## Y on S's site in free-standing monolayer 2H-MoS2
r2SCAN+rVV10 results
remark: not checked against measurements
formation energy when neutral (from hcp Y and α-S): 1.23 eV